- bare W(110) surface, imidazole adsorbed, 1.13 nm² cell: r2SCAN+rVV10 nearest-neighbor distance from the molecule's C to surface W 2.15 Å, nearest-neighbor distance from the molecule's N to surface W 2.14 Å, adsorption-induced elongation of the molecule's longest-stretched C-N bond 11 %, net Bader charge on the adsorbed molecule -1.34 e
- A-type La<sub>2</sub>O<sub>3</sub>, Er at the La position (ErLa): r2SCAN with HSE06 band edges minimum stable charge q<sub>min</sub> -1 e